Computed values

| crystal | symmetry | system | functional | total magnetic moment per atom [Bohr magnetons per atom] |
|---|---|---|---|---|
| MnMo | P4/nmm | on the lattice of MnCr | BEEF-vdW | 0.46 |